crystal  system  functional  remark  log10 of the rate constant of crossing the barrier in s⁻¹ (from the adsorbed state, 150 °C)  log10 of the rate constant of crossing the barrier in s⁻¹ (from the adsorbed state, 250 °C)  log10 of the rate constant of crossing the barrier in s⁻¹ (from the adsorbed state, 350 °C)
ScF3(100) at its fivefold site  ligand transfer F* + BCl3 → Cl* + BFCl2, which hands Cl to a top Sc atom (originally bonded to 5 F), 1.62 nm² cell  transition-state theory on HSE06-D3(BJ)//r2SCAN+rVV10  r2SCAN+rVV10 missed its lab check on barriers; a higher saddle may lie on the way; a lower path may exist; the products lie above the transition state; the saddle covers only a later part of the step  9.3  10.0  10.5